initially bare GaAs(110), after adsorbing 6.7 HCl per nm² (1.35 nm² cell) was studied in r2SCAN+rVV10 (remark: a rebuilt layer, which a real surface needn't reach), where its average Bader charge on added Cl atoms coordinated to 1 Ga equals -0.60 e and its mean length of the Cl-Ga bonds formed by added Cl with Ga coordination number 1 equals 2.171 angstrom.